Calculated properties

We ran r2SCAN+SOC on the (100) surface of HfTi2Ga2 (space group P4/mbm) (10.8 Å film) and found that its electron work function is 4.01 eV.

When a film with its surfaces parallel to the (11$\bar{2}$0) planes of YIr$_{2}$O$_{6}$ (about 10 Å thick (on the ordered crystal's own axes), with C for the outermost O) is calculated with HSE06, the electron work function is 5.43 eV.